Simulation summary

crystal, space group, case, method, theoretical band gap E_g [eV]
Mo2TiS4Se2, "P-3m1, No. 164", -, PBEsol+DMFT, 0.00
ordered PbSe0.8Te0.2, "R-3m, No. 166", at p = 6 GPa, OFR2, 0.33